Computed values

Calculations on a surface Ru atom (bonded to 9 Ru, and to 2 C of the adsorbate; 0.1 Å above the adsorbate-free surface's top heavy atom; one of 2 alike) beside intact adsorbed RuCp2 on bare Ru(0001) (coverage 0.99 per nm²) with r²SCAN ΔSCF on r²SCAN+rVV10 geometries (remark: its lab check passed, but had no case like this; partly dissociated, with a bond stretched by over 18%) yield a Ru 3d5/2 binding energy (referenced to the Fermi level, calibrated to one measured line) of 279.72 eV, a Ru 3d5/2 core-level shift with respect to the substrate line of -0.28 eV, an initial-state contribution to the substrate-referenced ruthenium 3d5/2 binding-energy shift of -0.32 eV and a final-state contribution to the Ru 3d5/2 core-level shift relative to the substrate peak of 0.04 eV.